compound  symmetry  case  functional  remark  mean electron effective mass [electron masses]  experimental value
tetragonal Ag1 Na1 S1  I4/mmm  -  DFT (PBE)  -  0.44  -
CsLi3S2  P-3m1  +2% biaxial strain in the (0001) plane  r²SCAN+SOC  -  0.44  -
Bi1 Ge2 Sb3 Te8  -  two-dimensional crystal  DFT (PBE)  doubtful: the gap is so narrow that the bands may be inverted  0.09  -
orthorhombic ordered Mg$_{0.75}$Zn$_{0.25}$O  Cmmm  uniaxial strain ε = -0.8% along [010]  WC  -  0.29  -
CSi3O8  Cmmm  -  DFT (PBEsol)  -  0.55  -
AlCl3  C2/m  -1.2% biaxial strain in the (001) plane  DFT-LDA  -  0.95  -
tetragonal Al2 La1 Lu1 O6  I$\bar{4}$2m  uniaxial strain ε = +1% along [110]  r²SCAN+rVV10  -  0.71  -
monoclinic Ba3 O9 Sn1 Ti2  Cm  lattice parameters set to Pb$_3$Ti$_2$SnO$_9$ values  mBJ  doubtful  1.43  -
hexagonal Ga1 I3 O9  P6$_3$  +3.6% equibiaxial strain in (0001)  DFT-LDA  -  0.93  -
titanium(IV) oxide-B  -  -  DFT (PBEsol)  -  2.02  TiO2 (anatase, I41/amd): electron mass = 1 m_e (single crystal)
10H-SiC  P3m1  +2% uniaxial strain along [1-100], other dimensions held  GLLB-SC  -  0.49  unstrained SiC (phase not stated): electron mass = 0.6 m_e (mean value)
hexagonal ordered W$_{0.25}$Mo$_{0.75}$S$_2$  P$\bar{6}$m2  -  WC  -  0.57  -